a free-standing (-111) film of 6 cation layers cut from monoclinic (P21/c) Hf0.5Zr0.5O2, Hf and Zr in alternate planes, bare, doped with 1 Ge for Hf per 44 Å² cell, dopants in the middle layers | r2SCAN+rVV10 (remark: not checked against measurements) | solution energy (rutile GeO2 consumed, monoclinic HfO2 formed): 1.172 eV per Ge | magnitude of the dopant-induced change in the vacuum potential step across the slab: 0.03 eV